Computed values

* β-Ga₂O₃, gallium-site hafnium paired with gallium-site calcium, S = 1/2 center of charge +1 and roughly C1 symmetry, on one Ga site coordinated by 6 O at 2.00 Å on average and another by 6 O at 2.00 Å on average: r2SCAN on HSE06 geometries net spin on all the Ca atoms 0.00 electrons, net spin on all the Ga atoms -0.02 electrons, net spin on all the Hf atoms 0.00 electrons, net spin on all the O atoms 1.02 electrons